Simulation summary

At the TASK level, interstitial H near the interface of amorphous Al2O3 on bixbyite In2O3(001) (2.1 Å into the amorphous Al2O3 from interface 1, bonded to 1 O at charge +1, bonded to 1 Al at charge -1) (remark: one site in one model; shallow levels aren't counted) shows a charge state q of lowest formation energy for E_F from VBM to CBM of bixbyite In2O3 of 1 e.